DFT results

According to PBEsol, Ag2Li2RhO4 (space group C2/m) has a mean distance from the Ag site to its 8 nearest neighbours of 2.619 Å.
At the r2SCAN level, Sn4CuAg2Ni (space group C2/m) shows a mean distance from the Ag site to its 8 nearest neighbours of 2.841 Å.